r²SCAN+rVV10 gives the reaction N-H* + Ru(C6H6)(chd) → N-Ru(C6H6)(chd·H)* (Ru(C6H6)(chd) = (benzene)(1,3-cyclohexadiene)ruthenium) on a-Si₃N₄ surface bearing 4.3 NH₂ groups and 4.3 NH groups per nm² (1.16 nm² cell) (remark: its edge-sharing tetrahedra may be unusually reactive; one patch of a glass that a learned potential made; other bonds change too; the slab has a lower form) a length of the new H-C bond in the product of 1.17 Å and a length of the new Ru-N bond in the product of 1.99 Å.
r²SCAN+rVV10 predicts that the reaction O-H* + Ru(cymene)(chd) → O-Ru(cymene)(chd·H)* (Ru(cymene)(chd) = (1,3-cyclohexadiene)(p-cymene)ruthenium) on amorphous HfO₂ with 6.7 OH per 100 Å² of surface (1.19 nm² cell) (remark: one patch of a glass that a learned potential made) has a length of the new H-C bond in the product of 1.09 Å and a length of the new Ru-O bond in the product of 2.14 Å.
r²SCAN+rVV10 gives the reaction O-H* + BuCCH → O-(BuCCH·H)* (BuCCH = 1-hexyne) on amorphous Al2O3 with 7.2 OH per nm² (1.11 nm² cell) (remark: includes a surface proton's move; one patch of a glass that a learned potential made; other bonds change too; the slab has a lower form) a length of the new H-C bond in the product of 1.08 Å and a length of the new C-O bond in the product of 1.41 Å.
r²SCAN+rVV10 gives the reaction O-H* + Ru(tmm)(CO)3 → O-Ru(CO)3(tmm·H)* (Ru(tmm)(CO)3 = tricarbonyl(trimethylenemethane)ruthenium) on amorphous TiO2 with 4.1 OH per nm² (1.46 nm² cell) (remark: one patch of a glass that a learned potential made) a length of the new H-C bond in the product of 1.09 Å and a length of the new Ru-O bond in the product of 2.06 Å.
r²SCAN+rVV10 gives the reaction O-H* + Ru(chd)(CO)3 → O-Ru(CO)3(chd·H)* (Ru(chd)(CO)3 = tricarbonyl(1,3-cyclohexadiene)ruthenium) on monoclinic ZrO₂(-111), hydroxylated (4.5 bridging OH per nm²) (1.33 nm² cell) a length of the new H-C bond in the product of 1.09 Å and a length of the new Ru-O bond in the product of 2.06 Å.
r²SCAN+rVV10 predicts that the reaction O-H* + Mo(C6H6)2 → O-Mo(C6H6)(C6H6·H)* on methylated a-SiO₂ slab modeling SiOCH, bearing 2.8 Si-CH₃ groups and 1.4 OH groups per nm² (1.45 nm² cell) (remark: one patch of a glass that a learned potential made; the slab may have a lower form) has a length of the new H-C bond in the product of 1.09 Å and a length of the new Mo-O bond in the product of 2.09 Å.